Simulation summary

formula	case	functional	remark	formation energy of the added O, relative to O<sub>2</sub> at 0 K, uncorrected [eV]
a shorted capacitor of polar (Pca21) Hf0.5Zr0.5O2 (001) between W(110) electrodes	8 cation planes thick, ordered alloy, bcc W strained to fit the film, abrupt single-domain model, polarization counted from cubic fluorite, polarized from bottom to top, with one added O atom between cation planes 3 and 4 from the bottom, one per 79 Å², neutral cell	PBEsol with a finer k-mesh on r2SCAN+rVV10 geometries	not checked against measurements	1.31